Crystal & Space group & System & Functional & Remark & Result \\
\hline
LuBi$_3$O$_6$ & R$\bar{3}$, No. 148 & n-type carriers & r2SCAN + spin-orbit coupling & - & Seebeck coefficient at 900 K and a carrier concentration of 1e+18 cm⁻³ -739 μV K⁻¹; Seebeck coefficient at 900 K and a carrier concentration of 1e+19 cm⁻³ -541 μV K⁻¹; Seebeck coefficient at 900 K and a carrier concentration of 1e+20 cm⁻³ -343 μV K⁻¹; Seebeck coefficient at 900 K and a carrier concentration of 1e+21 cm⁻³ -148 μV K⁻¹ \\
B1 BaTe & - & n-type carriers & HSE06 + spin-orbit coupling & - & Seebeck coefficient at 900 K and a carrier concentration of 1e+18 cm⁻³ -628 μV K⁻¹; Seebeck coefficient at 900 K and a carrier concentration of 1e+19 cm⁻³ -430 μV K⁻¹; Seebeck coefficient at 900 K and a carrier concentration of 1e+20 cm⁻³ -238 μV K⁻¹; Seebeck coefficient at 900 K and a carrier concentration of 1e+21 cm⁻³ -83 μV K⁻¹ \\
SbO$_2$ & Pnna, No. 52 & n-type carriers & r2SCAN + spin-orbit coupling & - & Seebeck coefficient at 900 K and a carrier concentration of 1e+18 cm⁻³ -657 μV K⁻¹; Seebeck coefficient at 900 K and a carrier concentration of 1e+19 cm⁻³ -459 μV K⁻¹; Seebeck coefficient at 900 K and a carrier concentration of 1e+20 cm⁻³ -264 μV K⁻¹; Seebeck coefficient at 900 K and a carrier concentration of 1e+21 cm⁻³ -93 μV K⁻¹ \\
Sr$_4$SbPO & I4mm, No. 107 & holes & HSE06 + spin-orbit coupling & - & Seebeck coefficient at 900 K and a carrier concentration of 1e+18 cm⁻³ 629 μV K⁻¹; Seebeck coefficient at 900 K and a carrier concentration of 1e+19 cm⁻³ 431 μV K⁻¹; Seebeck coefficient at 900 K and a carrier concentration of 1e+20 cm⁻³ 242 μV K⁻¹; Seebeck coefficient at 900 K and a carrier concentration of 1e+21 cm⁻³ 98 μV K⁻¹ \\
LiBa$_4$CuO$_4$(CO$_3$)$_2$ & I$\bar{4}$2m, No. 121 & n-type carriers & r2SCAN + spin-orbit coupling & - & Seebeck coefficient at 900 K and a carrier concentration of 1e+18 cm⁻³ -709 μV K⁻¹; Seebeck coefficient at 900 K and a carrier concentration of 1e+19 cm⁻³ -518 μV K⁻¹; Seebeck coefficient at 900 K and a carrier concentration of 1e+20 cm⁻³ -320 μV K⁻¹; Seebeck coefficient at 900 K and a carrier concentration of 1e+21 cm⁻³ -123 μV K⁻¹ \\
CaAl$_2$O(BO$_3$)$_2$ & R$\bar{3}$c, No. 167 & holes & r2SCAN + spin-orbit coupling & The holes are so heavy that they may hop rather than move in bands, which the calculation assumes & Seebeck coefficient at 900 K and a carrier concentration of 1e+18 cm⁻³ 865 μV K⁻¹; Seebeck coefficient at 900 K and a carrier concentration of 1e+19 cm⁻³ 667 μV K⁻¹; Seebeck coefficient at 900 K and a carrier concentration of 1e+20 cm⁻³ 468 μV K⁻¹; Seebeck coefficient at 900 K and a carrier concentration of 1e+21 cm⁻³ 268 μV K⁻¹ \\
Ba$_3$Sc$_2$S$_6$ & I4/mmm, No. 139 & n-type carriers & r2SCAN + spin-orbit coupling & - & Seebeck coefficient at 900 K and a carrier concentration of 1e+18 cm⁻³ -619 μV K⁻¹; Seebeck coefficient at 900 K and a carrier concentration of 1e+19 cm⁻³ -422 μV K⁻¹; Seebeck coefficient at 900 K and a carrier concentration of 1e+20 cm⁻³ -225 μV K⁻¹; Seebeck coefficient at 900 K and a carrier concentration of 1e+21 cm⁻³ -77 μV K⁻¹ \\
K$_3$(B$_{12}$H$_{12}$)Br & R$\bar{3}$m, No. 166 & holes & HSE06 + spin-orbit coupling & - & Seebeck coefficient at 900 K and a carrier concentration of 1e+18 cm⁻³ 796 μV K⁻¹; Seebeck coefficient at 900 K and a carrier concentration of 1e+19 cm⁻³ 598 μV K⁻¹; Seebeck coefficient at 900 K and a carrier concentration of 1e+20 cm⁻³ 399 μV K⁻¹; Seebeck coefficient at 900 K and a carrier concentration of 1e+21 cm⁻³ 198 μV K⁻¹ \\
La$_3$MgAlS$_7$ & P6$_3$, No. 173 & holes & r2SCAN + spin-orbit coupling & - & Seebeck coefficient at 900 K and a carrier concentration of 1e+18 cm⁻³ 711 μV K⁻¹; Seebeck coefficient at 900 K and a carrier concentration of 1e+19 cm⁻³ 513 μV K⁻¹; Seebeck coefficient at 900 K and a carrier concentration of 1e+20 cm⁻³ 317 μV K⁻¹; Seebeck coefficient at 900 K and a carrier concentration of 1e+21 cm⁻³ 137 μV K⁻¹ \\
Ba3CaSe4 & Cmmm & electrons & r2SCAN + spin-orbit coupling & - & Seebeck coefficient at 900 K and a carrier concentration of 1e+18 cm⁻³ -640 μV K⁻¹; Seebeck coefficient at 900 K and a carrier concentration of 1e+19 cm⁻³ -442 μV K⁻¹; Seebeck coefficient at 900 K and a carrier concentration of 1e+20 cm⁻³ -250 μV K⁻¹; Seebeck coefficient at 900 K and a carrier concentration of 1e+21 cm⁻³ -93 μV K⁻¹ \\
CuAlSeS & Cc, No. 9 & holes & r2SCAN + spin-orbit coupling & - & Seebeck coefficient at 900 K and a carrier concentration of 1e+18 cm⁻³ 751 μV K⁻¹; Seebeck coefficient at 900 K and a carrier concentration of 1e+19 cm⁻³ 553 μV K⁻¹; Seebeck coefficient at 900 K and a carrier concentration of 1e+20 cm⁻³ 360 μV K⁻¹; Seebeck coefficient at 900 K and a carrier concentration of 1e+21 cm⁻³ 194 μV K⁻¹ \\
Ag$_2$CdSiSeS$_3$ & Cm, No. 8 & n-type carriers & r2SCAN + spin-orbit coupling & - & Seebeck coefficient at 900 K and a carrier concentration of 1e+18 cm⁻³ -435 μV K⁻¹; Seebeck coefficient at 900 K and a carrier concentration of 1e+19 cm⁻³ -244 μV K⁻¹; Seebeck coefficient at 900 K and a carrier concentration of 1e+20 cm⁻³ -92 μV K⁻¹ \\
SrMgSn & Pnma, No. 62 & n-type carriers & r2SCAN + spin-orbit coupling & The undoped crystal's own electrons and holes change the coefficient by 10 μV/K or more up to 10²⁰ per cm³ at 300 K, up to 10²⁰ at 600 K and up to 10²⁰ at 900 K, and the second set's often at heavier doping and lower temperature too. Those values hang on the overlap, and on giving electrons and holes the same relaxation time. r2SCAN can close a real gap. HSE06 gives these bands no gap & Seebeck coefficient at 900 K and a carrier concentration of 1e+18 cm⁻³ -47 μV K⁻¹; Seebeck coefficient at 900 K and a carrier concentration of 1e+19 cm⁻³ -54 μV K⁻¹; Seebeck coefficient at 900 K and a carrier concentration of 1e+20 cm⁻³ -115 μV K⁻¹; Seebeck coefficient at 900 K and a carrier concentration of 1e+21 cm⁻³ -109 μV K⁻¹ \\
SrSnOTe & Pnma, No. 62 & holes & r2SCAN + spin-orbit coupling & - & Seebeck coefficient at 900 K and a carrier concentration of 1e+18 cm⁻³ 604 μV K⁻¹; Seebeck coefficient at 900 K and a carrier concentration of 1e+19 cm⁻³ 413 μV K⁻¹; Seebeck coefficient at 900 K and a carrier concentration of 1e+20 cm⁻³ 222 μV K⁻¹; Seebeck coefficient at 900 K and a carrier concentration of 1e+21 cm⁻³ 64 μV K⁻¹ \\
HfO$_2$ & P4$_2$/nmc, No. 137 & n-type carriers & HSE06 + spin-orbit coupling & - & Seebeck coefficient at 900 K and a carrier concentration of 1e+18 cm⁻³ -698 μV K⁻¹; Seebeck coefficient at 900 K and a carrier concentration of 1e+19 cm⁻³ -500 μV K⁻¹; Seebeck coefficient at 900 K and a carrier concentration of 1e+20 cm⁻³ -308 μV K⁻¹; Seebeck coefficient at 900 K and a carrier concentration of 1e+21 cm⁻³ -154 μV K⁻¹ \\
LiNdGe & P$\bar{6}$2m, No. 189 & n-type carriers & r2SCAN + spin-orbit coupling & The undoped crystal's own electrons and holes change the coefficient by 10 μV/K or more up to 10¹⁹ per cm³ at 300 K, up to 10²⁰ at 600 K and up to 10²⁰ at 900 K, and the second set's often at heavier doping and lower temperature too. Those values hang on the overlap, and on giving electrons and holes the same relaxation time. r2SCAN can close a real gap. In the DFT code and without spin-orbit coupling, HSE06 gives these bands no gap & Seebeck coefficient at 900 K and a carrier concentration of 1e+18 cm⁻³ -31 μV K⁻¹; Seebeck coefficient at 900 K and a carrier concentration of 1e+19 cm⁻³ -34 μV K⁻¹; Seebeck coefficient at 900 K and a carrier concentration of 1e+20 cm⁻³ -60 μV K⁻¹; Seebeck coefficient at 900 K and a carrier concentration of 1e+21 cm⁻³ -40 μV K⁻¹ \\